Ac2FeInO6 [C2/m] | r2SCAN+U | nearest neighbours (Fe–O) 2.02 Å | nearest neighbours (In–O) 2.15 Å | nearest neighbours (Ac–O) 2.49 Å
Ag3SiSr [P4/nmm] | r2SCAN | nearest neighbours (Ag–Si) 2.51 Å | nearest neighbours (Sr–Ag) 3.28 Å
B2MgO16S4 [C2/c] | r2SCAN | nearest neighbours (S–O) 1.42 Å | nearest neighbours (B–O) 1.45 Å | nearest neighbours (Mg–O) 2.03 Å
EuN8OSi6 [Imm2] | r2SCAN | nearest neighbours (Si–O) 1.62 Å | nearest neighbours (Si–N) 1.68 Å | nearest neighbours (Eu–N) 2.53 Å
TiMnFeAl [F-43m] | r2SCAN | nearest neighbours (Mn–Al) 2.61 Å | nearest neighbours (Ti–Fe) 2.61 Å
Cu3Mg4 [P6/mmm] | r2SCAN | nearest neighbours (Cu–Cu) 2.50 Å | nearest neighbours (Mg–Mg) 2.59 Å
GeIn2MnO6 [R3] | r2SCAN+U | nearest neighbours (Ge–O) 1.89 Å | nearest neighbours (Mn–O) 2.08 Å | nearest neighbours (In–O) 2.11 Å
MgMnO4Sn [Imma] | r2SCAN+U | nearest neighbours (Mg–O) 1.99 Å | nearest neighbours (Sn–O) 2.03 Å | nearest neighbours (Mn–O) 2.16 Å
K2PuTa2O7 [I4/mmm] | r2SCAN+U | nearest neighbours (Ta–O) 1.85 Å | nearest neighbours (Pu–O) 2.71 Å | nearest neighbours (K–O) 2.72 Å
ClI2La [Cmcm] | r2SCAN+rVV10 | nearest neighbours (La–Cl) 2.80 Å | nearest neighbours (La–I) 3.31 Å
C8H12ClN3O3S [P21] | r2SCAN+rVV10 | nearest neighbours (H–Cl) 2.08 Å
Te3Zr2 [R-3c] | r2SCAN+rVV10 | nearest neighbours (Zr–Te) 2.90 Å
B6Ni21Pt2 [Fm-3m] | r2SCAN | nearest neighbours (Ni–B) 2.06 Å | nearest neighbours (Ni–Ni) 2.39 Å | nearest neighbours (Ni–Pt) 2.43 Å
ErNaSe2 [R-3m] | r2SCAN | nearest neighbours (Er–Se) 2.84 Å | nearest neighbours (Na–Se) 3.01 Å
B3CuIr4 [Pmmm] | r2SCAN | nearest neighbours (Ir–B) 2.11 Å | nearest neighbours (Ir–Cu) 2.71 Å
GaIrO6Sr [P312] | r2SCAN | nearest neighbours (Ir–O) 1.90 Å | nearest neighbours (Ga–O) 1.97 Å | nearest neighbours (Sr–O) 2.53 Å
YNiAl11 [C2/m] | r2SCAN | nearest neighbours (Ni–Al) 2.55 Å | nearest neighbours (Al–Al) 2.56 Å | nearest neighbours (Y–Al) 3.24 Å
Ni9Sr2Y [R-3m] | r2SCAN | nearest neighbours (Ni–Ni) 2.38 Å | nearest neighbours (Y–Ni) 2.88 Å | nearest neighbours (Sr–Ni) 2.95 Å
C10H28ClN5O11S [C2] | r2SCAN+rVV10 | nearest neighbours (H–N) 1.03 Å | nearest neighbours (H–O) 1.04 Å | nearest neighbours (C–H) 1.09 Å | nearest neighbours (C–O) 1.22 Å | nearest neighbours (O–N) 1.25 Å | nearest neighbours (O–S) 1.48 Å
C18H10F4N2O5Zn [P-1] | r2SCAN+rVV10 | nearest neighbours (Zn–O) 2.01 Å
EuZn13 [Fm-3c] | r2SCAN | nearest neighbours (Zn–Zn) 2.52 Å | nearest neighbours (Eu–Zn) 3.50 Å
Sc2Ta4In3C3 [C2/c] | r2SCAN | nearest neighbours (Ta–C) 2.15 Å | nearest neighbours (Sc–C) 2.29 Å | nearest neighbours (Sc–In) 3.03 Å
AsCl2Na5S4 [Amm2] | r2SCAN+rVV10 | nearest neighbours (As–S) 2.17 Å | nearest neighbours (Na–Cl) 2.61 Å
Cs3Sr2CaBr9 [P-3m1] | r2SCAN+rVV10 | nearest neighbours (Ca–Br) 2.83 Å | nearest neighbours (Sr–Br) 2.95 Å | nearest neighbours (Cs–Br) 4.11 Å
As2NiPd3 [Ibam] | r2SCAN | nearest neighbours (Ni–As) 2.37 Å | nearest neighbours (Pd–As) 2.43 Å
Bi2Ca4S [I4/mmm] | r2SCAN+rVV10 | nearest neighbours (Ca–S) 2.58 Å | nearest neighbours (Ca–Bi) 3.15 Å
Cu3GaZn [Cmcm] | r2SCAN | nearest neighbours (Cu–Ga) 2.51 Å | nearest neighbours (Cu–Zn) 2.52 Å | nearest neighbours (Cu–Cu) 2.54 Å
BaBr6InY [P-31c] | r2SCAN+rVV10 | nearest neighbours (Y–Br) 2.80 Å | nearest neighbours (Ba–Br) 3.21 Å | nearest neighbours (In–Br) 3.26 Å
Se4TeZr [C2/m] | r2SCAN+rVV10 | nearest neighbours (Zr–Se) 2.71 Å | nearest neighbours (Te–Se) 2.77 Å
PdRh2Sn [P4/mmm] | r2SCAN | nearest neighbours (Rh–Pd) 2.76 Å | nearest neighbours (Rh–Sn) 2.76 Å
Ba(C2H2O4)(C2O4)·2H2O [C2/c] | r2SCAN+rVV10 | nearest neighbours (H–O) 0.97 Å | nearest neighbours (C–O) 1.22 Å | nearest neighbours (Ba–O) 2.80 Å
Ca3Pd9B2As [P-3m1] | r2SCAN | nearest neighbours (Pd–B) 2.06 Å | nearest neighbours (Pd–As) 2.52 Å | nearest neighbours (Ca–Pd) 2.92 Å